Calculated properties

compound, system, method, remark, "most negative segregation energy among the sites, from the most stable site in bulk Mo (negative = attractive) [eV]"
Ni at the Σ13(431)[1̄11] symmetric tilt GB in bcc Mo, segregant areal density 0.99 nm^-2, r2SCAN, this method missed its lab check, -1.06